Simulation summary

With r²SCAN+rVV10, we obtain for the band of the bend of OH bonded to Si (mixed with the motion of the slab's own bonds; one mode per cell) at the reacting site after the step O-SiMe3* + SiH2Cl2 → O-SiH2Cl* + SiMe3Cl (earlier: SiMe3(NMe2) binds at O-H and loses NMe2 as HNMe2) on α-cristobalite SiO2(101) surface with 4.9 single silanol groups per nm² (1.6 nm² surface cell) (remark: not checked against measurements; the product may have lower forms; less sure, as it couples to atoms that were held) an IR intensity per cell from the dynamic dipole normal to the surface of 42 km/mol.